DFT results

formula, theory, result
Σ7(123) grain boundary in Cu with S at interstitial sites 1 and 2, "LDA (Quantum ESPRESSO, on a learned potential's structure)", segregation energy per defect -1.02 eV
a (21-30) grain boundary in Ru with C in hole 1, "r²SCAN (our DFT code, on a learned potential's structure, grain ang: 14, mesh ang: 32, relaxed ang: 10)", segregation energy per defect -1.49 eV; boundary energy 1.16 J/m²
(11-23) GB in Ru with F inserted in interstice 1, "PET-MAD (a learned potential, grain ang: 16, relaxed ang: 11)", segregation energy per defect -1.89 eV; boundary energy 0.518 J/m²; excess volume 0.508 Å
"a Σ11(113) grain boundary in Cu with C in hole 1, in a 2-fold cell", PET-MAD (a learned potential), segregation energy per defect -0.676 eV; boundary energy -0.165 J/m²; excess volume 0.264 Å
Mo Σ3(111) GB with two O interstitials (sites 1 and 3), PET-MAD (a learned potential), segregation energy per defect -2.34 eV; boundary energy -2.56 J/m²; excess volume 0.934 Å
a Σ11(332) grain boundary in Ir with Cl for its roomy atom and Cl for its tight atom, "PET-MAD (a learned potential, grain ang: 16, relaxed ang: 12)", segregation energy per defect -2.24 eV; excess volume 1.29 Å
Σ3 (110) twist boundary in molybdenum with the host atom at the compressed site removed, PET-MAD (a learned potential), segregation energy per defect -0.265 eV; boundary energy 2.46 J/m²; excess volume 0.533 Å
a Σ19(116) grain boundary in Mo with C in hole 1 and C in hole 2, PET-MAD (a learned potential), segregation energy per defect -1.87 eV; boundary energy -0.0883 J/m²; excess volume 0.447 Å
a Σ5 twist (100) grain boundary in Cu with its roomy atom taken out, "r²SCAN (VASP, on a learned potential's structure, mesh ang: 27)", segregation energy per defect -0.687 eV; boundary energy 1.11 J/m²
Σ5(210) grain boundary in Rh with S at interstitial site 1 and C at interstitial site 2, r²SCAN, segregation energy per defect -1.10 eV; boundary energy -0.715 J/m²; excess volume 1.82 Å
Σ19(116) grain boundary in W with Cl in hole 1 and Cl for its tight atom, PET-MAD (a learned potential), segregation energy per defect -2.76 eV; boundary energy -0.423 J/m²; excess volume 1.20 Å
Σ5(210) GB in Co with interstitial S at site 1, "r²SCAN (our DFT code, relaxing)", segregation energy per defect -1.98 eV; boundary energy -0.827 J/m²; excess volume 0.772 Å; specific resistance 1.345 fΩ m²